First-principles data

monoclinic AlO6V2 (space group #4); r2SCAN+U; formation energy -2.6 eV/atom
orthorhombic NaTaO3 (space group Pnma), (010) surface, against: water; r2SCAN meta-GGA; semilocal ionisation energy 5.98 eV; semilocal electron affinity 2.75 eV